intermetallic La2Ni2InAl (space group Cm) by r²SCAN → L* (CIELAB colour) 77, CIELAB a* 1, CIELAB b* 0.00, colour coordinate C* (CIELAB) 1
potassium chromium plutonium sulfide (K2Cr2PuS6) (space group C2/m) by r²SCAN → energy above hull (E_hull) 10 meV atom⁻¹, atomization energy per atom 4.14 eV per atom, D_calc 3.92 g/cm3, heat of formation with spin-orbit effects included -1.451 eV per atom
C14H18O10S2 (space group P-1) by r²SCAN+rVV10 → elastic constant C24 -5.2 GPa, elastic constant C25 -0.9 GPa, elastic constant C26 7.8 GPa, elastic constant C34 -8.0 GPa, elastic constant C35 3.4 GPa, elastic constant C36 1.6 GPa
magnesium manganese oxide (Mg4MnO5) (space group C2/m) by r²SCAN+U → bulk modulus K 165 GPa
potassium copper palladium bromide (K2Cu2PdBr6) (space group C2/m) by r²SCAN+rVV10 → average electron effective mass 2.30 m_e
cesium neptunium plutonium oxide (CsNpPuO6) (space group C2/m) by r²SCAN → electron DOS effective mass 1.9 m_e, effective density of states for electrons at T = 300 K 6.8e+19 per cm³, gap to the next-higher conduction band in the same spin channel 0.02 eV, energy distance to the bottom of the conduction band of opposite spin 0.67 eV, effective hole mass 5.4 m_e, hole density-of-states effective mass 4.5 m_e
C12H12BIN8Pb (space group P-1) by r²SCAN+rVV10 → bulk modulus K 13 GPa
manganese cobalt germanide (Mn3Co4Ge) (space group I4/mmm) by r²SCAN → reflection dip wavelength λ_dip 720 nm, R_min at the reflectivity dip 36 %